Simulation summary

## Ca4HfGe3O12 in P-1
GW (G₀W₀@HSE06) results
calculated direct band gap: 6.087 eV